| Compound | Space group | System | Method | Result |
|---|---|---|---|---|
| Rb2PdTe2 | Immm | at 300 K | r2SCAN+rVV10 | median speed (heat carriers along the best direction) 2.0 km/s; median lifetime (heat carriers along the best direction) 9.7 ps |
| La3ONS2 | C2/m | at 300 kelvin | DFT (r2SCAN) | median speed (heat carriers along the worst direction) 1.6 km/s; median lifetime (heat carriers along the worst direction) 22 ps |
| BaBiO2Cl | Cmcm | at 600 K | DFT (r2SCAN) | median speed (heat carriers along the best direction) 1.7 km/s; median lifetime (heat carriers along the best direction) 5.3 ps |
| Pr2TiO5 | Pnma | at 300 kelvin | DFT (r2SCAN) | median speed (heat carriers along the best direction) 2.6 km/s; median lifetime (heat carriers along the best direction) 9.7 ps |
| LiCo2O4 | P2/m | at 600 kelvin | r2SCAN+U | median speed (heat carriers along the worst direction) 2.1 km/s; median lifetime (heat carriers along the worst direction) 3.0 ps |
| Cs2CdTe2 | Ibam | at 300 K | r2SCAN+rVV10 | median speed (heat carriers along the worst direction) 0.85 km/s; median lifetime (heat carriers along the worst direction) 6.0 ps |
| VO(SeO3) | P2_1/c | at 300 kelvin | r2SCAN+U | median speed (heat carriers along the worst direction) 1.6 km/s; median lifetime (heat carriers along the worst direction) 1.5 ps |
| Na3IrO4 | Cmmm | at 600 kelvin | DFT (r2SCAN) | median speed (heat carriers along the best direction) 2.8 km/s; median lifetime (heat carriers along the best direction) 2.2 ps |